We ran DFT (r2SCAN) on monoclinic Ba3YPtRuO9 (space group #12) and found that its electrons per atom (filled shells, Ru 4d) is 5.6, its band centre from the valence band top (filled shells, Ru 4d) is -4.56 eV, its electrons per atom (filled shells, O 2p) is 5.0 and its band centre from the valence band top (filled shells, O 2p) is -3.01 eV. We ran DFT (r2SCAN) on monoclinic CaPtP2 (space group #10) and found that its electrons per atom (filled shells, Pt 5d) is 8.9, its band centre from the Fermi level (filled shells, Pt 5d) is -4.26 eV, its electrons per atom (filled shells, P 3p) is 3.9 and its band centre from the Fermi level (filled shells, P 3p) is -4.19 eV. We ran DFT (r2SCAN) on Sc2ZrIr3 (space group Cmmm) and found that its electrons per atom (filled shells, Sc 3d) is 1.8, its band centre from the Fermi level (filled shells, Sc 3d) is -3.17 eV, its electrons per atom (filled shells, Zr 4d) is 3.0, its band centre from the Fermi level (filled shells, Zr 4d) is -3.69 eV, its electrons per atom (filled shells, Ir 5d) is 8.0 and its band centre from the Fermi level (filled shells, Ir 5d) is -3.37 eV. When tetragonal BaAu2SnBi (space group #119) is calculated with r2SCAN+rVV10, the electrons per atom (filled shells, Sn 5p) is 2.9, the band centre from the Fermi level (filled shells, Sn 5p) is -2.90 eV, the electrons per atom (filled shells, Bi 6s) is 1.9, the band centre from the Fermi level (filled shells, Bi 6s) is -10.98 eV, the electrons per atom (filled shells, Bi 6p) is 3.5 and the band centre from the Fermi level (filled shells, Bi 6p) is -3.17 eV. When hexagonal Ag6InBi (space group #187) is calculated with DFT (r2SCAN), the electrons per atom (filled shells, Ag 4d) is 9.8, the band centre from the Fermi level (filled shells, Ag 4d) is -4.95 eV, the electrons per atom (filled shells, In 5s) is 1.5, the band centre from the Fermi level (filled shells, In 5s) is -5.67 eV, the electrons per atom (filled shells, In 5p) is 2.6 and the band centre from the Fermi level (filled shells, In 5p) is -2.96 eV. We ran r2SCAN+U+rVV10 on Ti(HPO3)2 (space group P-3) and found that its electrons per atom (filled shells, O 2p) is 5.0 and its band centre from the valence band top (filled shells, O 2p) is -2.54 eV. When tetragonal Mg5Ga4Bi (space group #123) is calculated with DFT (r2SCAN), the electrons per atom (filled shells, Ga 4s) is 1.6, the band centre from the Fermi level (filled shells, Ga 4s) is -5.96 eV, the electrons per atom (filled shells, Ga 4p) is 2.8, the band centre from the Fermi level (filled shells, Ga 4p) is -3.02 eV, the electrons per atom (filled shells, Bi 6s) is 1.9 and the band centre from the Fermi level (filled shells, Bi 6s) is -11.08 eV. We ran DFT (r2SCAN) on rhombohedral Zr3Fe8Ge (space group #160) and found that its electrons per atom (filled shells, Ge 4p) is 3.2 and its band centre from the Fermi level (filled shells, Ge 4p) is -3.58 eV. We ran DFT (r2SCAN) on orthorhombic CuAsTe (space group #62) and found that its electrons per atom (filled shells, Cu 3d) is 9.8, its band centre from the Fermi level (filled shells, Cu 3d) is -2.88 eV, its electrons per atom (filled shells, As 4s) is 1.8, its band centre from the Fermi level (filled shells, As 4s) is -11.55 eV, its electrons per atom (filled shells, As 4p) is 3.3 and its band centre from the Fermi level (filled shells, As 4p) is -4.08 eV. When CoRhTe4 (space group P21/c) is calculated with DFT (r2SCAN), the electrons per atom (filled shells, Co 3d) is 7.9, the band centre from the Fermi level (filled shells, Co 3d) is -2.01 eV, the electrons per atom (filled shells, Rh 4d) is 8.3, the band centre from the Fermi level (filled shells, Rh 4d) is -3.20 eV, the electrons per atom (filled shells, Te 5s) is 1.8 and the band centre from the Fermi level (filled shells, Te 5s) is -12.19 eV. We ran DFT (r2SCAN) on tetragonal ZrTi2In4 (space group #139) and found that its electrons per atom (filled shells, In 5p) is 2.3 and its band centre from the Fermi level (filled shells, In 5p) is -3.10 eV. We ran r2SCAN+rVV10 on triclinic C22H16Cl2CuN8O8 (space group #2) and found that its electrons per atom (filled shells, Cu 3d) is 9.3, its band centre from the valence band top (filled shells, Cu 3d) is -2.12 eV, its electrons per atom (filled shells, C 2p) is 2.7, its band centre from the valence band top (filled shells, C 2p) is -5.32 eV, its electrons per atom (filled shells, O 2p) is 4.7 and its band centre from the valence band top (filled shells, O 2p) is -3.49 eV. We ran DFT (r2SCAN) on RhIr2InB (space group P4/mmm) and found that its electrons per atom (filled shells, In 5p) is 2.0, its band centre from the Fermi level (filled shells, In 5p) is -4.20 eV, its electrons per atom (filled shells, B 2p) is 2.5 and its band centre from the Fermi level (filled shells, B 2p) is -5.60 eV. We ran DFT (r2SCAN) on LaPdGa2Ge (space group Imm2) and found that its electrons per atom (filled shells, Ge 4p) is 2.8 and its band centre from the Fermi level (filled shells, Ge 4p) is -3.39 eV. When monoclinic C12H9FOS2 (space group #4) is calculated with r2SCAN+rVV10, the electrons per atom (filled shells, S 3p) is 3.7, the band centre from the valence band top (filled shells, S 3p) is -3.47 eV, the electrons per atom (filled shells, F 2p) is 5.2 and the band centre from the valence band top (filled shells, F 2p) is -6.39 eV. When VWMoRu (space group F-43m) is calculated with DFT (r2SCAN), the electrons per atom (filled shells, Ru 4d) is 7.2 and the band centre from the Fermi level (filled shells, Ru 4d) is -3.69 eV. When monoclinic Zr4Ti2In3C3 (space group #15) is calculated with DFT (r2SCAN), the electrons per atom (filled shells, Zr 4d) is 2.9, the band centre from the Fermi level (filled shells, Zr 4d) is -2.46 eV, the electrons per atom (filled shells, Ti 3d) is 2.7, the band centre from the Fermi level (filled shells, Ti 3d) is -2.03 eV, the electrons per atom (filled shells, In 5s) is 1.2 and the band centre from the Fermi level (filled shells, In 5s) is -5.29 eV. We ran DFT (r2SCAN) on trigonal AgMoAsO6 (space group #163) and found that its electrons per atom (filled shells, As 4p) is 1.1, its band centre from the valence band top (filled shells, As 4p) is -6.86 eV, its electrons per atom (filled shells, O 2p) is 4.8 and its band centre from the valence band top (filled shells, O 2p) is -4.05 eV. We ran DFT (r2SCAN) on monoclinic Mo6FeNi3N2 (space group #4) and found that its electrons per atom (filled shells, N 2p) is 4.0 and its band centre from the Fermi level (filled shells, N 2p) is -6.58 eV. When monoclinic Na2LiUS4 (space group #10) is calculated with DFT (r2SCAN), the electrons per atom (filled shells, U 6d) is 2.7, the electrons per atom (filled shells, U 5f) is 2.8, the band centre from the valence band top (filled shells, U 5f) is -0.84 eV, the electrons per atom (filled shells, S 3p) is 4.7 and the band centre from the valence band top (filled shells, S 3p) is -1.83 eV. When monoclinic Y2RuO6 (space group #14) is calculated with DFT (r2SCAN), the electrons per atom (filled shells, Y 4d) is 1.1, the band centre from the valence band top (filled shells, Y 4d) is -3.17 eV, the electrons per atom (filled shells, Ru 4d) is 5.4, the band centre from the valence band top (filled shells, Ru 4d) is -4.82 eV, the electrons per atom (filled shells, O 2p) is 4.8 and the band centre from the valence band top (filled shells, O 2p) is -2.56 eV. We ran DFT (r2SCAN) on cubic MnPdAuAl (space group #216) and found that its electrons per atom (filled shells, Al 3p) is 2.6 and its band centre from the Fermi level (filled shells, Al 3p) is -3.91 eV. When rhombohedral InGaO3 (space group #148) is calculated with DFT (r2SCAN), the electrons per atom (filled shells, Ga 4p) is 0.7, the band centre from the valence band top (filled shells, Ga 4p) is -3.09 eV, the electrons per atom (filled shells, O 2p) is 4.9 and the band centre from the valence band top (filled shells, O 2p) is -1.95 eV. When rhombohedral Ba6RhPt (space group #148) is calculated with DFT (r2SCAN), the electrons per atom (filled shells, Ba 5p) is 6.0, the band centre from the Fermi level (filled shells, Ba 5p) is -14.25 eV, the electrons per atom (filled shells, Rh 4d) is 9.1, the band centre from the Fermi level (filled shells, Rh 4d) is -1.76 eV, the electrons per atom (filled shells, Pt 5d) is 9.5 and the band centre from the Fermi level (filled shells, Pt 5d) is -2.91 eV.